Calculations on a free-standing (11-20) film of 6 cation layers cut from α (corundum, R-3c) Ga2O3 (indexed on a 5.0 × 5.0 × 13.4 Å cell, with 2 HF taken up on each face per 39 Å² cell) with r2SCAN+rVV10 (remark: not checked against measurements) yield a tensile (+) or compressive (−) surface stress along the cell's 5.33 Å axis of -0.95 N/m, a surface stress in the in-plane direction orthogonal to the 5.33 Å edge of the surface cell (positive values tensile) of 0.90 N/m and an abs. shear surface stress (along the 5.33 Å cell axis) of 0.55 N/m.